Simulation summary

Formula	Space group	System	Functional	Remark	Shortest bond length from Rb to its first coordination sphere [Å]	Maximum first-shell bond length around rubidium [Å]
AuRbCsF6	Cm, #8	+3% biaxial strain in (010), no Poisson relaxation	r2SCAN	doubtful: two programs disagree under PBEsol	2.950	3.307
RbKAuAs	P21/m	-	r2SCAN	-	3.494	4.313